{"compound": "La5Ti2O12", "space_group": "No. 12", "method": "DFT-r2SCAN", "total magnetic moment per atom [Bohr magnetons per atom]": 0.1}
{"compound": "MnAu3Te4", "space_group": "No. 215", "method": "r²SCAN+rVV10", "total magnetic moment per atom [Bohr magnetons per atom]": 0.0}
{"compound": "Ba3CdPu2O9", "space_group": "No. 164", "method": "DFT-r2SCAN", "total magnetic moment per atom [Bohr magnetons per atom]": 0.0}
{"compound": "NaZnBe2F8", "space_group": "No. 12", "method": "DFT-r2SCAN", "total magnetic moment per atom [Bohr magnetons per atom]": 0.1}
{"compound": "Ce2Fe2O5S2", "space_group": "No. 139", "method": "DFT-r2SCAN", "total magnetic moment per atom [Bohr magnetons per atom]": 0.0}
{"compound": "CsTlFe2Cl8", "space_group": "C2/m", "method": "r²SCAN+U+rVV10", "total magnetic moment per atom [Bohr magnetons per atom]": 0.0}
{"compound": "TiV2", "space_group": "No. 139", "method": "DFT-r2SCAN", "total magnetic moment per atom [Bohr magnetons per atom]": 0.0}
{"compound": "MnRhSb6", "space_group": "C2/m", "method": "r²SCAN+rVV10", "total magnetic moment per atom [Bohr magnetons per atom]": 0.0}
{"compound": "Ba3InGe", "space_group": "No. 69", "method": "DFT-r2SCAN", "total magnetic moment per atom [Bohr magnetons per atom]": 0.1}
{"compound": "V12CuGe3", "space_group": "Pmmm", "method": "DFT-r2SCAN", "total magnetic moment per atom [Bohr magnetons per atom]": 0.0}
{"compound": "RbCeF4", "space_group": "Pnma", "method": "r²SCAN+U", "total magnetic moment per atom [Bohr magnetons per atom]": 0.2}
{"compound": "CoGeAs", "space_group": "No. 14", "method": "DFT-r2SCAN", "total magnetic moment per atom [Bohr magnetons per atom]": 0.0}
{"compound": "CaScMg6", "space_group": "No. 123", "method": "DFT-r2SCAN", "total magnetic moment per atom [Bohr magnetons per atom]": 0.0}
{"compound": "La2MnSi2", "space_group": "C2/m", "method": "DFT-r2SCAN", "total magnetic moment per atom [Bohr magnetons per atom]": 0.0}
{"compound": "Cu(NH3)2Cl2", "space_group": "Cmcm", "method": "r²SCAN+rVV10", "total magnetic moment per atom [Bohr magnetons per atom]": 0.0}
{"compound": "MnFePd4", "space_group": "No. 65", "method": "DFT-r2SCAN", "total magnetic moment per atom [Bohr magnetons per atom]": 0.0}